Simulation summary

Calculations on HCOOH* → HCO* + OH* on (CH3)3CN/Mo(321) ((CH3)3CN precoverage = 3.0 nm⁻²) (1.67 nm² cell) with rev-vdW-DF2 (remark: this method missed its lab check on clean surfaces' barriers; the layer has a lower arrangement that the search missed; counts from the reactant's rearranged layer; the top may be too high, as its layer is in a higher form than the reactant's; the search may have missed a lower arrangement of the layer) yield an activation barrier for the back reaction starting from separately adsorbed products of 2.21 eV.

With RPBE//rev-vdW-DF2, we obtain for the dissociation of adsorbed CH4 into adsorbed CH3 and adsorbed H on the Si-terminated (110) surface of Mo3Si precovered with 7.4 CH3 per nm² (1.35 nm² cell) (remark: the layer rearranges into a lower form than its reference; the layer has a lower arrangement that the search missed; the barrier may be too high, as the path starts above the reactants' lowest state; the layer rearranges into a higher form than its reference, and a lower one may exist) an activation barrier for the back reaction starting from separately adsorbed products of 0.48 eV.

With optB88-vdW//rev-vdW-DF2, we obtain for the reaction HCOOH* → HCOO* + H* on Ru(10-15) precovered with 1.8 (EtCp) per nm² (1.69 nm² cell) (remark: the same calculation in rev-vdW-DF2 missed its lab check on clean surfaces' barriers) an activation barrier for the back reaction starting from separately adsorbed products of 1.79 eV.

With optB88-vdW//rev-vdW-DF2, we obtain for the reaction SiH2Cl2* → SiHCl2* + H* on Si-terminated IrSi(011) (axes b < a < c) precovered with 19.1 Ir per nm² (1.57 nm² cell) (remark: the same calculation in rev-vdW-DF2 missed its lab check on clean surfaces' barriers; an adsorbed state may be short-lived; the saddle is mainly another motion than the bond's breaking) an activation barrier for the back reaction starting from separately adsorbed products of 2.10 eV.

With RPBE//rev-vdW-DF2, we obtain for the elementary step Si3H8* → SiH3SiH2* + SiH3* over Co/Si-terminated CoSi(100) at an iPr-dad precoverage of 0.6 per nm² (1.56 nm² cell, iPr-dad: 1,4-diisopropyl-1,4-diazabutadiene) an activation barrier for the back reaction starting from separately adsorbed products of 0.99 eV and a transition-state energy relative to the gas-phase reactant of -1.40 eV.

Calculations on SiHCl3* → SiHCl2* + Cl* over RuSi(110) in the CsCl structure type, Ru/Si-terminated, carrying 6.2 CO/nm² (0.97 nm² cell) with r²SCAN+rVV10//rev-vdW-DF2 (remark: the same calculation in rev-vdW-DF2 missed its lab check on clean surfaces' barriers; the surface itself rearranges; DFT didn't follow the whole path) yield an activation barrier for the back reaction starting from separately adsorbed products of 1.96 eV.

With r²SCAN+rVV10//rev-vdW-DF2, we obtain for the elementary reaction SiH2I2* → SiHI2* + H* on the Si-terminated (111) surface of C54-phase TiSi2 at a preadsorbed I coverage of 5.9 nm⁻² (1.36 nm² cell) (remark: the same calculation in rev-vdW-DF2 missed its lab check on clean surfaces' barriers; the surface itself rearranges; the layer rearranges into a higher form than its reference, and a lower one may exist; the layer has a lower arrangement that the search missed; only an estimate, as no saddle converged) an activation barrier for the back reaction starting from separately adsorbed products of 1.19 eV.

With rev-vdW-DF2, we obtain for the dissociation of adsorbed Si3H8 into adsorbed SiH3SiH2 and SiH3 on Si-terminated NbSi2(10-12) with 16.9 preadsorbed Nb atoms per nm² (1.53 nm² cell) (remark: this method missed its lab check on clean surfaces' barriers; the surface itself rearranges; the layer rearranges into a lower form than its reference; an adsorbed state may be short-lived; the layer is metastable; only an estimate, as no saddle converged; a reactant or product has no intact minimum) an activation barrier for the back reaction starting from separately adsorbed products of 2.71 eV.

Calculations on the reaction Si2H6* → 2 SiH3* on Si-terminated PtSi(011) (axes b < a < c) precovered with 15.8 Si per nm² (1.58 nm² cell) with r²SCAN+rVV10//rev-vdW-DF2 (remark: the same calculation in rev-vdW-DF2 missed its lab check on clean surfaces' barriers; the surface itself rearranges; the layer rearranges into a lower form than its reference; the search may have missed a lower arrangement of the layer) yield an activation barrier for the back reaction starting from separately adsorbed products of 2.57 eV.

With optB88-vdW//rev-vdW-DF2, we obtain for surface AlH(CH3)2 splitting into AlH(CH3) and CH3, all adsorbed, on Al/Ir-terminated IrAl(110) precovered with 7.8 Cl per nm² (1.02 nm² cell) (remark: the same calculation in rev-vdW-DF2 missed its lab check on clean surfaces' barriers; the layer rearranges into a higher form than its reference, and a lower one may exist; the saddle has no imaginary mode on a rigid slab; the surface itself rearranges; the barrier may be too low, as DFT didn't follow the whole path) an activation barrier for the back reaction starting from separately adsorbed products of 1.04 eV.

With rev-vdW-DF2, we obtain for the reaction Si3H8* → SiH3SiH2* + SiH3* on Si-terminated tetragonal MoSi2(112) precovered with 1.8 C6H6 per nm² (1.65 nm² cell) (remark: this method missed its lab check on clean surfaces' barriers; an adsorbed state may be short-lived; only an estimate, as no saddle converged) an activation barrier for the back reaction starting from separately adsorbed products of 1.72 eV.